When the reaction O-H* + O-GeF3* → (O)2GeF2* + HF (later ligand exchange; following O-H* + GeF4 → O-GeF3* + HF; the grafted Ge is bonded to one O and one OH of the surface) on OH-terminated amorphous SiO2 (4.1 OH/nm²) (1.45 nm² cell) is calculated with transition-state theory on HSE06-D3(BJ)//r2SCAN+rVV10 (remark: r2SCAN+rVV10 missed its lab check on barriers; one patch of a glass that a learned potential made), the base-10 logarithm of the barrier-crossing rate constant in s⁻¹ at 100 °C is 1.0, the base-10 logarithm of the barrier-crossing rate constant in s⁻¹ at 200 °C is 3.4, the base-10 logarithm of the barrier-crossing rate constant in s⁻¹ at 300 °C is 5.0 and the base-10 logarithm of the barrier-crossing rate constant in s⁻¹ at 400 °C is 6.1.